Rh3PtGa2 (space group P2/m), neutral Pt vacancy, 24-atom cell, from the pure elements / DFT (r2SCAN) / formation energy: 1.71 eV
As₂B₄PSb (space group Pmm2), neutral arsenic vacancy (site 1 of 2), supercell size: 32 atoms, reference: pure elements / hybrid DFT (HSE06) (remark: doubtful: it includes the strain energy of another functional's geometry) / formation energy: 6.30 eV
F₆RaW (space group R3̄m), neutral interstitial lithium atom, supercell size: 24 atoms, reference: pure elements / r2SCAN+SOC / formation energy: -0.64 eV
AlMn₂Pd₉ (space group P4/mmm), neutral palladium vacancy (site 3 of 4), supercell size: 48 atoms, reference: pure elements / N12 (remark: doubtful: it includes the strain energy of another functional's geometry) / formation energy: 1.84 eV